DFT results

formula & case & functional & remark & coverage-induced change in adsorption energy from the clean surface (positive if weaker) [eV] \\
\hline
EtCpH adsorbed on Ni/Si-terminated NiSi(111) precovered with 1.9 (EtCp) per nm² & 1.54 nm² cell, EtCpH: 1-ethylcyclopentadiene & rev-vdW-DF2 & this method missed its lab check on clean surfaces; the clean surface's cell may differ in width & 0.29 \\